Crystal  Space group  Case  Functional  Remark  Result
NaCdF3  R3c  +2% uniaxial strain along [11-20]  PBEsol  -  calculated energy band gap 3.35 eV
tin arsenide Sn3As4  P-43m  P = 2 GPa  r²SCAN  -  harmonic mean of the directional hole effective masses 0.362 m_0
Pd3InSn2 intermetallic  P-6m2  -  revTPSS  doubtful: it includes the strain energy of another functional's geometry  energy relative to the P6/mmm ordering with 60% unlike pairs 48.61 meV per atom
Pb3SnSeTe2S  Pmm2  +1.6% biaxial strain in the (001) plane, other dimensions held  PBEsol  -  calculated energy band gap 0.00 eV
Fe5Co4Pd intermetallic  P4/mmm  -  MACE-MPA-0 (machine-learned potential)  -  lowest zone-centre optic mode frequency (negative when imaginary) 76.12 1/cm
indium gallium nitride InGaN2  P3m1  -  PBEsol  -  ΘD (elastic) 457.5 K
iron palladium boride FePdB2  Imma  -  PBEsol  -  calculated density 8.569 g/cm3; mean distance to the closest neighbouring atom 1.991 angstrom; cell parameter a 2.990 angstrom; b-axis length 3.162 angstrom; unit-cell parameter c 15.08 angstrom; average distance from the Pd site to its 7 nearest neighbors 2.271 angstrom
Ca2TeSe  P4/mmm  -  GW (G0W0@HSE06)  -  calculated minimum direct band gap 1.481 eV
rock-salt SnTe  -  under uniaxial strain of -2.4% in the [001] direction, other dimensions fixed  HSE06  -  elastic strain energy 9.005 meV per atom; tension-positive uniaxial stress -6.882 GPa
BaLaFeRuO6  I-4  -  PBEsol  doubtful: a missing or small moment may come from starting with too little spin, or none  magnetic moment 0.43 Bohr magnetons per atom
Ca2ZnWO6  Fm-3m  -  PET-OMAD-S (machine-learned potential)  -  longitudinal sound velocity vl (polycrystalline) 6.106 km/s; polycrystalline transverse sound velocity 2.927 km/s; ΘD (elastic) 428.2 K
FeRh4AuGa2 intermetallic  P4/mmm  +3% (001) biaxial strain  LDA  -  magnetic moment 0.54 Bohr magnetons per atom